First-principles data

gaseous AsPhCl2 was studied in PBE0-D3(BJ), where its As-C bond length (central atom to ligand) equals 1.937 Å, its As-Cl bond length (central atom to ligand) equals 2.185 Å, its intrinsic atomic orbital charge on the central As equals 0.73 e and its QTAIM charge on the central As equals 1.23 e.
gaseous AsMe3 (name: trimethylarsine) was studied in ωB97X-D3(BJ), where its center-to-ligand As-C separation equals 1.957 Å and its C–As–C valence angle equals 97 deg.
gaseous AsMe2(NCO) was studied in PBE0-D3(BJ), where its As-C bond length (central atom to ligand) equals 1.952 Å, its As-N bond length (central atom to ligand) equals 1.867 Å, its intrinsic atomic orbital charge on the central As equals 0.76 e and its QTAIM charge on the central As equals 1.17 e.
Within ωB97X-D3(BJ), gaseous As(tBu)Cl2⁺ (doublet, cation of: (tert-butyl)dichloroarsine) is found to have a center-to-ligand As-C separation of 2.094 Å, a center-to-ligand As-Cl separation of 2.093 Å, an angle subtended at As by C and Cl of 108 deg and a Cl–As–Cl valence angle of 104 deg.
Within PBE0-D3(BJ), gaseous AsMe2(SiH3) is found to have an As-C bond length (central atom to ligand) of 1.974 Å, an As-Si bond length (central atom to ligand) of 2.357 Å, an intrinsic atomic orbital charge on the central As of 0.29 e and a QTAIM charge on the central As of 0.18 e.
gaseous As(tBu)Cl2 (name: (tert-butyl)dichloroarsine) was studied in ωB97X-D3(BJ), where its center-to-ligand As-C separation equals 1.974 Å, its center-to-ligand As-Cl separation equals 2.175 Å, its angle subtended at As by C and Cl equals 99 deg and its Cl–As–Cl valence angle equals 99 deg.